{"compound": "orthorhombic MgVO3", "space_group": "Cmcm", "system": "(1 1 1)-oriented surface, top layer O, then O and MgV", "method": "r2SCAN", "unoccupied surface-state position below the conduction band edge [eV]": 0.44, "mean tensile surface stress (τ11 + τ22)/2 [N/m]": 1.2}
{"compound": "perovskite SrBiO3", "system": "(1 0 -1)-oriented surface, top layer O, then O and O", "method": "r2SCAN", "unoccupied surface-state position below the conduction band edge [eV]": 0.20, "mean tensile surface stress (τ11 + τ22)/2 [N/m]": 0.9}
{"compound": "ZnBe3Te4", "space_group": "P-43m", "system": "(100) surface, ending in half a plane of Be over 2 Te", "method": "r2SCAN", "unoccupied surface-state position below the conduction band edge [eV]": 0.28, "mean tensile surface stress (τ11 + τ22)/2 [N/m]": -0.5}
{"compound": "SrCo(CO3)2", "space_group": "P-1", "system": "(1-11) surface, ending in O over O and SrCoC2O2", "method": "r2SCAN+U", "unoccupied surface-state position below the conduction band edge [eV]": 0.33, "mean tensile surface stress (τ11 + τ22)/2 [N/m]": 1.1}
{"compound": "triclinic K4SnO4", "space_group": "P-1", "system": "(1 0 1)-oriented surface, top layer K, then K and O", "method": "r2SCAN", "unoccupied surface-state position below the conduction band edge [eV]": 0.16, "mean tensile surface stress (τ11 + τ22)/2 [N/m]": 0.3}
{"compound": "monoclinic MgGa2TeO6", "space_group": "C2/c", "system": "(1 1 -1)-oriented surface, top layer GaO, then MgO", "method": "r2SCAN", "unoccupied surface-state position below the conduction band edge [eV]": 0.11, "mean tensile surface stress (τ11 + τ22)/2 [N/m]": -0.4}
{"compound": "cubic TiV2O4", "space_group": "Fd-3m", "system": "(1 0 0)-oriented surface, top layer a half-occupied layer of V2O4, then Ti", "method": "r2SCAN+U", "unoccupied surface-state position below the conduction band edge [eV]": 0.20, "mean tensile surface stress (τ11 + τ22)/2 [N/m]": -0.8}
{"compound": "Ag2B2SeS3", "space_group": "C2", "system": "(30-1) surface, ending in S over Ag2B2SeS", "method": "r2SCAN", "unoccupied surface-state position below the conduction band edge [eV]": 0.66, "mean tensile surface stress (τ11 + τ22)/2 [N/m]": 1.0}
{"compound": "orthorhombic ScSbTe3", "space_group": "Pnma", "system": "(1 0 2)-oriented surface, top layer Te, then Sc", "method": "r2SCAN+rVV10", "unoccupied surface-state position below the conduction band edge [eV]": 0.19, "mean tensile surface stress (τ11 + τ22)/2 [N/m]": 0.2}
{"compound": "rhombohedral Ba3AgBiO6", "space_group": "R-3c", "system": "(01-12)-oriented surface, top layer a half-occupied layer of Bi, then O", "method": "r2SCAN", "unoccupied surface-state position below the conduction band edge [eV]": 1.39, "mean tensile surface stress (τ11 + τ22)/2 [N/m]": -0.2}
{"compound": "orthorhombic ordered Ga0.2Al0.8Sb", "space_group": "Imm2", "system": "(0 1 0)-oriented surface, top layer AlSb, then AlSb and GaSb", "method": "r2SCAN+rVV10", "unoccupied surface-state position below the conduction band edge [eV]": 0.41, "mean tensile surface stress (τ11 + τ22)/2 [N/m]": 0.6}
{"compound": "orthorhombic SrCu3O4", "space_group": "Cmmm", "system": "(1 1 1)-oriented surface, top layer O, then Cu, O and SrCu", "method": "r2SCAN", "unoccupied surface-state position below the conduction band edge [eV]": 0.18, "mean tensile surface stress (τ11 + τ22)/2 [N/m]": 0.2}
{"compound": "monoclinic ordered ZnSnAs0.5P1.5", "space_group": "C2", "system": "(1 0 0)-oriented surface, top layer a half-occupied layer of P, then ZnSn", "method": "r2SCAN", "unoccupied surface-state position below the conduction band edge [eV]": 0.27, "mean tensile surface stress (τ11 + τ22)/2 [N/m]": 0.9}
{"compound": "monoclinic NaCuF3", "space_group": "P2_1/c", "system": "(0 1 0)-oriented surface, top layer F, then F and Na", "method": "r2SCAN", "unoccupied surface-state position below the conduction band edge [eV]": 0.46, "mean tensile surface stress (τ11 + τ22)/2 [N/m]": 1.1}
{"compound": "zavaritskite (BiOF)", "space_group": "P4/nmm", "system": "(1 0 1)-oriented surface, top layer Bi, then O", "method": "r2SCAN", "unoccupied surface-state position below the conduction band edge [eV]": 0.52, "mean tensile surface stress (τ11 + τ22)/2 [N/m]": 0.2}
{"compound": "triclinic Sr2CrN3", "space_group": "P-1", "system": "(1 1 0)-oriented surface, top layer Sr, then 2 N", "method": "r2SCAN", "remark": "The ionisation energy lies outside the usual range, so it may be wrong", "unoccupied surface-state position below the conduction band edge [eV]": 0.51, "mean tensile surface stress (τ11 + τ22)/2 [N/m]": 0.5}
{"compound": "fluorite-type CoF2", "system": "(1 1 0)-oriented surface, top layer CoF2, then CoF2", "method": "r2SCAN+U", "unoccupied surface-state position below the conduction band edge [eV]": 0.38, "mean tensile surface stress (τ11 + τ22)/2 [N/m]": 1.8}
{"compound": "tetragonal Sr2CaBN3", "space_group": "P4/mmm", "system": "(1 1 0)-oriented surface, top layer Sr2CaBN3, then Sr2CaBN3", "method": "r2SCAN", "unoccupied surface-state position below the conduction band edge [eV]": 0.21, "mean tensile surface stress (τ11 + τ22)/2 [N/m]": 1.5}
{"compound": "triclinic Ba5Ti2N6", "space_group": "P-1", "system": "(0 0 1)-oriented surface, top layer Ba, then Ba and BaN", "method": "r2SCAN", "remark": "The ionisation energy lies outside the usual range, so it may be wrong", "unoccupied surface-state position below the conduction band edge [eV]": 1.39, "mean tensile surface stress (τ11 + τ22)/2 [N/m]": 1.8}
{"compound": "tetragonal Ruddlesden-Popper Sr3Hf2O7", "space_group": "I4/mmm", "system": "(0 0 1)-oriented surface, top layer O, then Sr", "method": "r2SCAN", "unoccupied surface-state position below the conduction band edge [eV]": 0.45, "mean tensile surface stress (τ11 + τ22)/2 [N/m]": 1.6}
{"compound": "AgMgAlF6", "space_group": "P-31c", "system": "(10-10) surface, ending in Mg (out of MgAl) over 2 F, 2 F, Al (out of MgAl) and 2 F", "method": "r2SCAN", "unoccupied surface-state position below the conduction band edge [eV]": 0.27, "mean tensile surface stress (τ11 + τ22)/2 [N/m]": -0.2}
{"compound": "hexagonal LiBaSb", "space_group": "P6_3/mmc", "system": "(0001)-oriented surface, top layer a half-occupied layer of Ba, then LiSb", "method": "r2SCAN+rVV10", "remark": "The ionisation energy lies outside the usual range, so it may be wrong", "unoccupied surface-state position below the conduction band edge [eV]": 0.41, "mean tensile surface stress (τ11 + τ22)/2 [N/m]": 0.0}
{"compound": "tetragonal GaRuSbO6", "space_group": "P4_2nm", "system": "(1 1 0)-oriented surface, top layer O (out of 3 O), then 2 O (out of 3 O) and Ga2Ru2Sb2O6", "method": "r2SCAN", "unoccupied surface-state position below the conduction band edge [eV]": 0.47, "mean tensile surface stress (τ11 + τ22)/2 [N/m]": 0.4}
{"compound": "monoclinic BiMgO3", "space_group": "P2_1/c", "system": "(0 1 0)-oriented surface, top layer O, then 2 O", "method": "r2SCAN", "unoccupied surface-state position below the conduction band edge [eV]": 0.24, "mean tensile surface stress (τ11 + τ22)/2 [N/m]": 3.6}
{"compound": "BaCuO2", "space_group": "Cmcm", "system": "(001) surface, ending in BaCuO2 over BaCuO2, pattern: 1 of 2 that end so", "method": "r2SCAN", "unoccupied surface-state position below the conduction band edge [eV]": 0.31, "mean tensile surface stress (τ11 + τ22)/2 [N/m]": 1.4}
{"compound": "triclinic TlBi2Cl7", "space_group": "P-1", "system": "(1 0 0)-oriented surface, top layer Cl, then Tl and Cl", "method": "r2SCAN+rVV10", "unoccupied surface-state position below the conduction band edge [eV]": 0.29, "mean tensile surface stress (τ11 + τ22)/2 [N/m]": 0.0}
{"compound": "tetragonal SeO2", "space_group": "P4_2/mbc", "system": "(2 0 1)-oriented surface, top layer O, then Se", "method": "r2SCAN+rVV10", "unoccupied surface-state position below the conduction band edge [eV]": 0.20, "mean tensile surface stress (τ11 + τ22)/2 [N/m]": 0.5}
{"compound": "monoclinic SrMo2O2(P2O7)2", "space_group": "P2_1/c", "system": "(0 0 1)-oriented surface, top layer O, then O, P and O", "method": "r2SCAN+U", "unoccupied surface-state position below the conduction band edge [eV]": 0.38, "mean tensile surface stress (τ11 + τ22)/2 [N/m]": 0.0}
{"compound": "tetragonal CuAlTe2", "space_group": "I-42d", "system": "(1 0 2)-oriented surface, top layer CuAlTe2, then CuAlTe2", "method": "r2SCAN+rVV10", "unoccupied surface-state position below the conduction band edge [eV]": 0.81, "mean tensile surface stress (τ11 + τ22)/2 [N/m]": 0.5}
{"compound": "delafossite CuAlO2", "space_group": "R-3m", "system": "(01-18)-oriented surface, top layer O, then CuAl", "method": "r2SCAN", "unoccupied surface-state position below the conduction band edge [eV]": 1.29, "mean tensile surface stress (τ11 + τ22)/2 [N/m]": 1.3}
{"compound": "Ba2ZnAsN", "space_group": "P21/m", "system": "(10-1) surface, ending in As over Ba", "method": "r2SCAN+rVV10", "unoccupied surface-state position below the conduction band edge [eV]": 0.16, "mean tensile surface stress (τ11 + τ22)/2 [N/m]": -0.1}
{"compound": "monoclinic KCr5S8", "space_group": "C2/m", "system": "(2 0 -1)-oriented surface, top layer a half-occupied layer of K, then CrS", "method": "r2SCAN", "unoccupied surface-state position below the conduction band edge [eV]": 0.24, "mean tensile surface stress (τ11 + τ22)/2 [N/m]": 0.4}